DFT results

## TiW2Al5 (space group P4/mmm, No. 123), under uniaxial strain of +1% in the [110] direction, other dimensions fixed
DFT-r2SCAN results
average distance from each atom to its closest neighbor: 2.736 Å
d_min(Ti–first shell): 2.736 Å
longest Ti bond length in the first coordination shell: 2.808 Å

## Pb4SSe2Te (space group P4mm, No. 99)
mTASK results
electron band mass: 0.29 m₀

## Mg2Mo4NiRh5 (space group I4/mmm)
DFT-r2SCAN results
volume: 14.4 A^3/atom

## Mg2Zn4Se5Te (space group Cm, No. 8), +1% biaxial strain parallel to (100)
DFT-PBEsol results
volume: 24.9 A^3/atom

## VFe4AlSi2 (space group R3m, No. 160), R3m-ordered, unlike-pair fraction 50%
MACE-MPA-0 (machine-learned potential) results
volume: 11.0 A^3/atom

## FeAgCu2 (space group I-4m2, No. 119)
MACE-MPA-0 (machine-learned potential) results
G_VRH: 42.06 GPa
E_Hill: 114.0 GPa
single-crystal elastic constant C11: 156.5 GPa
single-crystal elastic constant C12: 121.9 GPa
single-crystal elastic constant C13: 114.8 GPa
single-crystal elastic constant C33: 162.9 GPa

## MoCo4Al5 (space group P4/mmm, No. 123), -1.2% biaxial strain parallel to (001)
DFT-HSE06 results
volume: 11.7 A^3/atom

## arsenic tritelluride (space group C2/m, No. 12)
DFT-r2SCAN results
remark: doubtful: a label or description may not fit the structure that was computed
calculated minimum direct band gap: 0.385 eV
experimental value: As2Te3 (monoclinic, C2/m): band gap = 1.0 eV (0 K)

## Cd4PbTe5 (space group R-3m)
DFT-HSE06 results
remark: doubtful
DOS near E_F (about ±0.2 eV): 0.158 states/eV per atom

## CsHgTlCl6 (space group P312, No. 149), under uniaxial strain of +2% in the [11-20] direction
DFT-PBEsol results
strain energy E_s: 0.360 meV atom⁻¹
uniaxial stress (tension positive): 0.178 GPa

## keatite (silica) (space group P4_32_12, No. 96), under uniaxial strain of -1.5% in the [110] direction
non-SCC DFTB (tight binding) results
strain energy E_s: 0.690 meV atom⁻¹
uniaxial stress (tension positive): -0.999 GPa

## C12H30I4N2 (space group C2/m, No. 12), at 6 GPa
HLE17 results
calculated minimum direct band gap: 2.059 eV

## Ga3B4N4P3 (space group R3m, No. 160)
rev-vdW-DF2 results
calculated bandgap: 0.00 eV

## N-niobium(V) oxide
r2SCAN+D3(BJ)-ATM results
electron band mass: 0.69 m₀
experimental value: Nb2O5 (α): electron mass = 4 m_e (oxygen-deficient, n-type, Seebeck effect)

## TiNb2Cd (space group P4_2/mmc, No. 131)
HISS results
volume: 17.9 A^3/atom

## Mg2Zn3S2Te3 (space group R3m, No. 160), under uniaxial strain of -3% in the [1-100] direction
DFT-HSE06 results
volume: 26.3 A^3/atom

## Mg3SSeTe (space group Imm2)
DFT-PBEsol results
remark: without LO-TO splitting
ω_max(Γ): 328 cm⁻¹

## RbCaSbBr6 (space group P-31c, No. 163)
r2SCAN+rVV10 results
remark: doubtful: it includes the strain energy of another functional's geometry
energy relative to the ordered P312 structure: -0.249 meV atom⁻¹

## tin ditelluride (space group Pa-3, No. 205)
PET-OMat-S (machine-learned potential) results
longitudinal sound velocity v_l (polycrystalline): 2.596 km/s
v_t (polycrystal): 0.997 km/s
elastic-constant Debye temperature T_D: 100.9 K

## AuC2N3 (space group Cmcm)
DFT-r2SCAN results
density: 5.080 g/cm³
average distance from each atom to its closest neighbor: 1.317 Å
length of lattice vector a: 3.466 Å
cell parameter along the b axis: 5.934 Å
lattice parameter c: 16.72 Å
average nearest-neighbor distance at the 2-coordinate Au site: 1.957 Å

## RbLi6VO6 (space group R-3m, No. 166)
PBE+U results
enthalpy of formation: -2.19 eV/atom

## Ca2MnSe3 (space group Cmcm, No. 63), ferromagnetic (001) sheets with alternating magnetization
DFT-r2SCAN results
calculated minimum direct band gap: 1.928 eV

## Ni5AgSe (space group P4/mmm, No. 123)
DFT-PBEsol results
bulk modulus K: 178 GPa

## C16H6Cl2N4 (space group P2_1/c, No. 14)
DFT (LDA) results
calculated minimum direct band gap: 1.450 eV

## Rb3SiTe3 (space group C2/m, No. 12)
DFT-r2SCAN results
remark: without LO-TO splitting
ω_max(Γ): 428 cm⁻¹

## Cd4ScAlO7 (space group P6_3/mmc, No. 194)
DFT-HSE06 results
calculated minimum direct band gap: 1.938 eV

## MoPd (space group Pm-3m)
OFR2 results
enthalpy of formation: 0.49 eV/atom

## B3NP2 (space group P3m1)
DFT-r2SCAN results
enthalpy of formation: -0.32 eV/atom

## HfSnPtTe6 (space group P3m1, No. 156), at 4.5 GPa
rev-vdW-DF2 results
volume: 26.7 A^3/atom

## Nb12MoW3 (space group I4/mmm, No. 139), +1% biaxial strain parallel to (001)
DFT-PBEsol results
DOS near E_F (about ±0.4 eV): 1.093 states/eV per atom
strain energy E_s: 2.611 meV atom⁻¹
direction-averaged in-plane stress σ_ip (positive for tension): 2.719 GPa

## Zr3TiC2Ga2 (space group P3m1, No. 156)
DFT-PBEsol results
DOS near E_F (about ±0.2 eV): 0.356 states/eV per atom
G_VRH: 96.84 GPa
E_Hill: 235.4 GPa
single-crystal elastic constant C11: 285.1 GPa
single-crystal elastic constant C12: 72.79 GPa
single-crystal elastic constant C13: 72.42 GPa

## Ta8Nb2Pd (space group C2/m), +1.6% uniaxial strain along [010]
DFT-r2SCAN results
length of lattice vector a: 16.54 Å
cell parameter along the b axis: 3.370 Å
lattice parameter c: 7.282 Å
density: 14.75 g/cm³
average distance from each atom to its closest neighbor: 2.838 Å
d_min(Nb–first shell): 2.843 Å